| Crystal | Case | Method | Remark | Result |
|---|---|---|---|---|
| CH3CH2OH adsorbed on Ir(111) precovered with 7.8 CO per nm² | 1.03 nm² cell | RPBE//rev-vdW-DF2 | the same calculation in rev-vdW-DF2 missed its lab check on clean surfaces; the layer rearranges into a higher form than its reference, and a lower one may exist | adsorption energy (negative if bound) 0.66 eV; change in adsorption energy from the clean surface (positive if weaker) 0.62 eV |
| Ru(C2H5)Cp(CO)2 adsorbed on Ru(10-15) precovered with 8.9 CO per nm² | slab cell with a surface area of 1.69 nm² | rev-vdW-DF2 | this method missed its lab check on clean surfaces | adsorption energy (negative if bound) -2.35 eV |
| SiH2Cl2(ads) on Rh(100) | - | RPBE//rev-vdW-DF2 | the same calculation in rev-vdW-DF2 missed its lab check; some starts fell apart, so it may be short-lived | adsorption energy (negative if bound) 0.39 eV; formation energy (against HCl(g), SiH4(g) and H2(g)) -1.04 eV |
| EtOH adsorbed on GaN(0001), with H on three in four of the top Ga atoms | intact molecule, surface coverage 0.95 nm^-2 | ωB97M-V//r²SCAN+rVV10 | not checked against measurements; the slab has an unscreened polarization field | adsorption energy (negative if bound) -1.65 eV |
| Al(hfac)(CH3)2 adsorbed on Al/Cu-terminated θ-CuAl2(101) | hfac: hexafluoroacetylacetonate | rev-vdW-DF2 | this method missed its lab check; some starts fell apart, so it may be short-lived | adsorption energy (negative if bound) -1.76 eV; formation energy (against Al(s), CH4(g), H2O(g), HF(g) and H2(g)) 7.40 eV |